We ran DFT (r2SCAN) on La2ScNi3Ge4 [P-4m2] and found that its nearest neighbours (Ni–Ge) is 2.41 Å, its nearest neighbours (Sc–Ge) is 2.67 Å and its nearest neighbours (La–Ge) is 3.20 Å. When KYHgCl₆ (potassium yttrium mercury chloride) [P3̄1c, #163] is calculated with r²SCAN+rVV10, the nearest neighbours (Y–Cl) is 2.64 Å, the nearest neighbours (Hg–Cl) is 2.68 Å and the nearest neighbours (K–Cl) is 3.09 Å. When Y₂Ti₄Zn₃N₃ (yttrium titanium zinc nitride) [C2/c, #15] is calculated with DFT (r2SCAN), the nearest neighbours (Ti–N) is 2.06 Å, the nearest neighbours (Y–N) is 2.41 Å and the nearest neighbours (Zn–Zn) is 2.70 Å. We ran r²SCAN+rVV10 on Ca₁₁MgSb₉ (calcium magnesium antimonide) [Iba2, #45] and found that its nearest neighbours (Mg–Sb) is 2.84 Å, its nearest neighbours (Sb–Sb) is 2.89 Å and its nearest neighbours (Ca–Sb) is 3.00 Å. When LiGdW₂O₈ (lithium gadolinium tungsten oxide) [P2/c, #13] is calculated with DFT (r2SCAN), the nearest neighbours (W–O) is 1.77 Å, the nearest neighbours (Li–O) is 2.06 Å and the nearest neighbours (Gd–O) is 2.25 Å. When Cs2Se [Pnma] is calculated with r²SCAN+rVV10, the nearest neighbours (Cs–Se) is 3.49 Å. When HfCuB (hafnium copper boride) [Cmcm, #63] is calculated with DFT (r2SCAN), the nearest neighbours (B–B) is 1.80 Å, the nearest neighbours (Cu–B) is 2.41 Å and the nearest neighbours (Hf–B) is 2.47 Å. We ran r²SCAN+rVV10 on C₆H₁₁AlCl₂O [P1̄, #2] and found that its nearest neighbours (H–C) is 1.09 Å, its nearest neighbours (C–O) is 1.47 Å, its nearest neighbours (Al–O) is 1.81 Å and its nearest neighbours (Al–Cl) is 2.10 Å. We ran r²SCAN+U on CdGaCrO₄ (cadmium gallium chromium oxide) [Imma, #74] and found that its nearest neighbours (Ga–O) is 2.00 Å, its nearest neighbours (Cr–O) is 2.01 Å and its nearest neighbours (Cd–O) is 2.14 Å. We ran DFT (r2SCAN) on the Cu-Ag-Zn compound CuAgZn₆ [Pmm2, #25] and found that its nearest neighbours (Zn–Zn) is 2.60 Å, its nearest neighbours (Cu–Zn) is 2.61 Å and its nearest neighbours (Ag–Zn) is 2.71 Å. We ran DFT (r2SCAN) on Sr₃InAlSi₂ (strontium indium aluminum silicide) [Imm2, #44] and found that its nearest neighbours (Al–Si) is 2.52 Å, its nearest neighbours (In–Si) is 2.65 Å, its nearest neighbours (Sr–Si) is 3.30 Å and its nearest neighbours (Sr–Al) is 3.31 Å. We ran DFT (r2SCAN) on K₂Cr₂TiS₆ (potassium chromium titanium sulfide) [C2/m, #12] and found that its nearest neighbours (Cr–S) is 2.42 Å, its nearest neighbours (Ti–S) is 2.44 Å and its nearest neighbours (K–S) is 3.13 Å. When La₄PdSe₃ (lanthanum palladium selenide) [P2/c, #13] is calculated with r²SCAN+rVV10, the nearest neighbours (La–Pd) is 2.97 Å and the nearest neighbours (La–Se) is 3.02 Å. When Fr₂Np(AsO₄)₂ [I4₁/amd, #141] is calculated with r²SCAN+U, the nearest neighbours (As–O) is 1.69 Å, the nearest neighbours (Np–O) is 2.35 Å and the nearest neighbours (Fr–O) is 3.03 Å. When the Rh-Pd-Cu compound RhPd₁₅Cu₄ [P4/mmm, #123] is calculated with DFT (r2SCAN), the nearest neighbours (Pd–Cu) is 2.71 Å, the nearest neighbours (Pd–Pd) is 2.71 Å and the nearest neighbours (Rh–Pd) is 2.73 Å. We ran DFT (r2SCAN) on the Y-Zn compound Y₂Zn₃ [Cmcm, #63] and found that its nearest neighbours (Zn–Zn) is 2.51 Å and its nearest neighbours (Y–Zn) is 3.02 Å.